Simulation summary

- Pt5PbSi (P4/mmm): DFT (r2SCAN) ωp 2.91 eV, r.m.s. Fermi speed 5.77 ×10⁵ m/s, bulk resistivity × electron mean free path 35.4 ×10⁻¹⁶ Ω m², ωp,min 2.71 eV, maximum Drude plasma frequency 3.28 eV, product of bulk resistivity and mean free path (ρ0λ) along the optimal axis 28.0 ×10⁻¹⁶ Ω m²